Computed values

compound  symmetry  system  functional  distance from the Sn atom to its nearest neighbour, Se (charge +1) [Å]  displacement of the Sn atom from the lattice site (charge +1) [Å]  distance from the Sn atom to its nearest neighbour, Se (charge -1) [Å]  displacement of the Sn atom from the lattice site (charge -1) [Å]
As2Se3  C2/m  Sn on As's site, on the 4i site with 6 Se neighbours at a mean 2.68 Å  DD-RSH-CAM  2.64  0.04  2.82  0.12